Calculated properties

We ran r2SCAN meta-GGA on an O atom (bonded to 1 In and 3 Zn at 1.97 to 2.25 Å) in amorphous 1:1:2 indium-gallium-zinc oxide (defect-free, quenched sample 8) (remark: such values missed their lab check; a learned potential made the glass) and found that its electric quadrupole coupling constant C_Q of the O-17 nucleus is 3.22 MHz and its quadrupolar asymmetry is 0.76.
When a free-standing (0001) film of 4 cation layers cut from hexagonal (P-3m1) La2O3 (indexed on a 3.9 × 3.9 × 6.1 Å cell, 2×2 cell, with 3 × (O replaced by NH) on each face per 53 Å² cell) is calculated with one-shot HSE06 on r2SCAN+rVV10 orbitals and geometries (remark: not checked against measurements), the E_surf (mean of both faces, relative to the crystal and free NH3 and H2O at 0 K) is 2.20 J m-2, the energy relative to the bulk hexagonal (P-3m1) phase and free NH3 and H2O at 0 K is 918.5 meV per cation and the ΔE_rxn of the bare slab with NH3, evolving H2O, per O exchanged for NH (negative if exothermic) is 1.646 eV.
We ran HSE06 hybrid DFT on Si-site Cd in α-quartz SiO2 (P3221) (charge +1, spin 3/2, about C1 symmetry, nucleus: O with 2 Si at 1.61 to 1.63 Å, 5.04 Å from the atom with the most spin) (remark: a lower, rearranged state exists) and found that its site-projected net spin of p character (PAW sphere) is 0.094 electrons.
We ran LAK ΔSCF on r2SCAN geometries on a Ga atom (neighbours O at 1.88, 1.93, 1.96 and 2.00 Å; H at 1.72 and 1.91 Å; nearest metal Zn at 2.97 Å; 1.7 Å from the defect) at an O vacancy holding two H (charge 0; as two H on metals; the missing O was bonded to 2 Ga and 1 Zn; nearest metals Ga at 1.7 Å, Zn at 1.8 Å, Ga at 2.1 Å, Ga at 3.0 Å and Ga at 3.3 Å) in amorphous Ga-Zn oxide (Ga:Zn = 2:1) (remark: not checked against measurements; a learned potential made the glass) and found that its core-electron binding energy shift ΔCEBE of Ga 2p from the Ga mean in the defect-free film is -0.23 eV.
When a free-standing 0.45 nm thick (0001) film of Re (P63/mmc) (2 atomic layers) is calculated with r2SCAN meta-GGA, the relaxed d_1,2 (top layer = 1) is 2.021 Å.
We ran transition-state theory on rev-vdW-DF2//r2SCAN+rVV10 on the reaction O-H* + Si2H6 → O-SiH3* + SiH4 (first ligand exchange) on a-InGaZnO4 at a surface coverage of 6.9 OH/nm² (1.16 nm² cell) (remark: r2SCAN+rVV10 missed its lab check on barriers; one patch of a glass that a learned potential made) and found that its lg(k/s⁻¹) for passage over the barrier from the adsorbed state at 300 °C is 3.0 and its lg(k/s⁻¹) for passage over the barrier from the adsorbed state at 400 °C is 4.3.
We ran ωB97M-V//ωB97X-D3(BJ) on gaseous Sb(tBu)Cl2 (name: (tert-butyl)dichloroantimony) and found that its E(cation//cation) − E(cation//neutral) is -0.53 eV.
When AlCl3 adsorbed on Al/Ir-terminated IrAl(110) precovered with 2.9 PF3 per nm² (1.02 nm² cell) is calculated with optB88-vdW//rev-vdW-DF2 (remark: the same calculation in rev-vdW-DF2 missed its lab check on clean surfaces), the E_ads (negative if bound) is -2.16 eV and the shift in adsorption energy vs. the clean surface (positive if weaker) is -0.08 eV.
We ran ωB97M-V//r2SCAN+rVV10 on the ligand transfer O* + NbCl5 → O-NbCl4* + Cl*, which hands Cl to a top Al atom (originally bonded to 3 O) on adsorbate-free amorphous Al2O3 (1.11 nm² cell) (remark: not checked against measurements; a ligand has nearly transferred in the adsorbed state; one patch of a glass that a learned potential made) and found that its adsorption energy E_ads prior to reaction, with negative values for exothermic adsorption is -2.88 eV.
When C-site B adjacent to Si-site Al in 3C-SiC (in its lowest form at each charge) is calculated with DD-r2SCAN (remark: the pair may not be bound; not checked against measurements), the relaxation volume (charge state -2, electron reservoir at the VBM) is 9.3 Å³, the relaxation volume in charge state -2 with the Fermi level at the conduction band minimum is 9.9 Å³, the strain derivative of the defect formation energy, dE_f/dε, for biaxial tension in the (001) plane, q = -2, EF at the VBM is -184 meV/%, the strain sensitivity of the defect formation energy under [110] uniaxial tensile stress, signed minimum over orientations (q = -2, Fermi level at VBM) is -101 meV/% and the upper limit over orientations of the formation energy vs. tensile strain slope, uniaxial stress along [110], charge -2, Fermi energy at the valence band edge is -94 meV/%.
When the Ir(C2H4)2(acac)/purge/O3/purge/H2/purge cycle for thermal ALD of Ir on Ir(100) (doses: 10 Pa for 2 s then 100 Pa for 10 s then 100 Pa for 10 s, with 5 s purges, acac: acetylacetonate) is calculated with a mean-field microkinetic model on RPBE//rev-vdW-DF2 (worse than guessing on published processes) (remark: this model missed its lab check; the precursor already loosens a ligand as it lands; the model has no sink for the precursor's carbon, so any that stays limits growth; etching; that may be false, as this functional puts deposition too far uphill; etching may be this functional's error), the net Ir gain per ALD cycle at a substrate temperature of 100 °C is -1500 atoms/nm², the net Ir gain per ALD cycle at a substrate temperature of 200 °C is -1.5e+07 atoms/nm², the net Ir gain per ALD cycle at a substrate temperature of 300 °C is -1.2e+07 atoms/nm² and the net Ir gain per ALD cycle at a substrate temperature of 400 °C is -1e+07 atoms/nm².
We ran r2SCAN+rVV10 on Sr single atom on a free-standing 1H-WS2 monolayer with a single O-for-S substitution in the top S layer (remark: this method missed its lab check) and found that its binding energy at the most stable site, relative to the free atom (positive = bound) is 2.04 eV, its energy at the penetration transition state, referenced to the free atom is 6.80 eV, its relative energy of the deepest site (zero: Sr atom in its bulk) is -0.06 eV, its formation energy of the pass-through transition state, referenced to bulk Sr is 8.78 eV, its energy of the lowest-energy site referenced to the adatom on the pristine sheet is -0.78 eV and its energy at the through-sheet saddle point with respect to an adatom on the defect-free sheet is 8.06 eV.